Calculated properties

We ran LDA on r2SCAN+rVV10 geometries on an isolated slab with 6 metal-atom layers built from bulk antipolar Pbca HfO2 in the (001) orientation (10.0 × 5.2 × 5.0 Å indexing cell, bare, 1 Hf replaced by Ti per 52 Å² cell, dopants in the top cation layer) (remark: the same calculation in r2SCAN+rVV10 missed its lab check) and found that its E_seg (vs. middle of the film, negative = favorable) is -1.075 eV per Ti.